When AlMe2Cl adsorbed on fluorinated bixbyite Y2O3(111), with 3.1 bridging F per nm² (molecular adsorbate, areal density 0.52 nm⁻²) is calculated with ωB97M-V//r²SCAN+rVV10 (remark: not checked against measurements), the adsorption energy relative to half a free dimethylaluminum chloride molecule, [AlMe2Cl]2 is -2.38 eV.